DFT results

Cd₄Se₃S (space group Pmm2, #25) was studied in r2SCAN+rVV10, where its bulk modulus equals 56 GPa. Within r2SCAN, LaNb2O6 (space group C2/m) is found to have a bulk modulus of 134 GPa. SrCu₂(SeO₃)₂Cl₂ (space group P2₁, #4) was studied in r2SCAN+U, where its bulk modulus equals 46 GPa. Sc₄NiIr₂ (space group I4/mmm, #139) was studied in r2SCAN, where its bulk modulus equals 106 GPa.